compound	space group	system	functional	remark	result
monoclinic AlBN2	Pc	(010)-oriented surface, 11.3 Å film	HISS	-	ionization potential 6.08 eV
zeta′-Au5Sn	-	substitutional rhenium impurity at the tin site, substitution level 1/4	TM	-	average DOS within approximately ±0.4 eV of the Fermi level 0.429 states/eV per atom
KAuCl4	P21/c	(001) surface, 12.0 Å film	PBEsol	-	E_vac − E_CBM 4.97 eV
CaMnRuGe2	I-4m2	(100) surface, 4.0 Å film	PBEsol	-	average DOS within approximately ±0.2 eV of the Fermi level 0.527 states/eV per atom; electron spin polarization in an energy window around EF 15.35 %; maximum local spin moment 3.489 μ_B
orthorhombic GdLuTi4Ir4	Cmmm	-	SevenNet-0 (machine-learned potential)	doubtful: it relaxed to a cell whose proportions differ from the given one's by over 8%	shear modulus (VRH average) 32.63 GPa; isotropic Young's modulus in the Voigt–Reuss–Hill (VRH) scheme 90.87 GPa; maximum zone-centre vibrational frequency of the computational cell 312.9 cm-1; GdTi2Ir2–LuTi2Ir2 mixing energy (I4/mmm endmembers as reference) 0.815 meV/atom; Poisson's ratio νH in the Hill approximation 0.393; speed of sound (longitudinal, polycrystalline) 4.039 km/s
hexagonal Ti5Ta	P-62m	Mo_Ta, 1 in 6	HSE06	-	ΔE_sub 0.41 eV
tetragonal Au8Ag	I4/mmm	-	EAM (force field)	-	shear modulus (VRH average) 29.41 GPa; isotropic Young's modulus in the Voigt–Reuss–Hill (VRH) scheme 83.14 GPa; second-order elastic constant C11 210.8 GPa; second-order elastic constant C12 120.2 GPa; second-order elastic constant C13 149.8 GPa; second-order elastic constant C33 181.2 GPa
rhombohedral PbRu2ZrO6	R3	-	MS-PBEl	-	average DOS within approximately ±0.4 eV of the Fermi level 0.449 states/eV per atom; electron spin polarization in an energy window around EF -62.05 %; maximum local spin moment 0.751 μ_B
tetragonal Li2CaHfF8	I-4	neutral Hf_i, 24-atom cell	DD-r2SCANH	-	calculated largest energy gap near the Fermi level 5.653 eV; calculated E_gap (HOMO-LUMO) 4.268 eV; M_tot per cell 2 μ_B; maximum local spin moment 0.263 μ_B
tetragonal La2AsTe	P4/mmm	-	r2SCAN	-	a-axis lattice constant 4.491 Å; c-axis length 6.340 Å; crystal density 6.239 g/cm^3; average nearest-neighbour interatomic distance 3.170 Å; minimum nearest-neighbour distance 3.170 Å
tetragonal V5B2P	I4/mcm	neutral P_V (14-fold site), 32-atom cell	HSE12s	-	average DOS within approximately ±0.4 eV of the Fermi level 0.329 states/eV per atom
orthorhombic GaAl4Se7	Pmn2_1	neutral Al_Se (site 1 of 4), 24-atom cell	OFR2	-	average DOS within approximately ±0.4 eV of the Fermi level 0.141 states/eV per atom
monoclinic LiFeSiO4	Pc	neutral V_O (site 2 of 4), 28-atom cell, from the pure elements	WC	doubtful: it includes the strain energy of another functional's geometry	energy of formation 4.92 eV
trigonal TiSnS2Se2	P-3m1	Al_Ti, 1 in 4	PBEsol+DMFT	-	largest screened d-shell local moment in the paramagnetic phase 0.000 μ_B; highest instantaneous on-site magnetic moment of the d electrons 1.370 μ_B
monoclinic ordered In0.875Ga0.125P0.75As0.25	Pm	neutral As_P (site 1 of 6), 32-atom cell, from the pure elements	HSE06	doubtful: it includes the strain energy of another functional's geometry	energy of formation 0.03 eV
trigonal Mg6Pd2Cu	P-3m1	Fe_Cu, 1 in 4	r2SCAN	-	a-axis lattice constant 4.596 Å; c-axis length 8.572 Å; average bond length at the dopant site (8 nearest neighbors) 2.755 Å; change in cell volume per atom 0.161 %
tetragonal CaPtAuAl2	P4/nmm	(100)-oriented surface, 8.6 Å film	r2SCAN+SOC	-	WF 3.93 eV
rhombohedral ordered Ba0.8Sr0.2Te	R-3m	neutral F_i, 30-atom cell, from the pure elements	PBEsol	-	energy of formation -2.89 eV
BaMg6Ga4	P-6m2	neutral Mg vacancy (11-fold site), 33-atom cell	r2SCAN	-	average DOS within approximately ±0.4 eV of the Fermi level 0.318 states/eV per atom
tetragonal La4PdPt3Ge4N4	I-42m	-	PBEsol	-	formation energy per atom -1.02 eV per atom
W2MoGe3Si3	Cm	neutral Ge vacancy (next to 2 Ge, 2 Mo, 3 Si and 3 W), 27-atom cell	r2SCAN	-	average displacement of first-nearest-neighbor atoms away from the defect site -0.045 Å; maximum displacement of a host atom from its unrelaxed position 0.214 Å
tetragonal ordered Ge0.5Si0.5O2	P-42_1m	(001)-oriented surface, 5.6 Å film	r2SCAN	-	E_surf 1.10 J m⁻²
Ag2CuSbSe4	I-42m	(100) surface, 8.6 Å film	HSE06	-	WF 5.22 eV
orthorhombic Co2Ni3Si10	Immm	-	PBEsol	-	calculated electronic band gap 0.00 eV